Computed values

Q: What does DFT (PBEsol) give for Cu3Li2KP2 (R-3m, #166)?
A: The G_Hill is 25.07 GPa, the polycrystalline Young's modulus (Hill) is 62.87 GPa, the C11 is 76.55 GPa, the C12 is 36.93 GPa, the C13 is 28.67 GPa and the C33 is 52.06 GPa.

Q: What does rVV10 give for Sb3S2 (I4/mmm)?
A: The cell volume per atom is 26.0 Å3/atom.

Task: estimate the DFT-LDA result for PtNb2Hf (P42/mmc, #131).
Answer: DOS within ~0.2 eV of EF 0.716 states/eV per atom

Q: What does PET-OMat-S (machine-learned potential) give for CaRh2 (Fd-3m)?
A: The formation enthalpy is -0.41 eV/atom.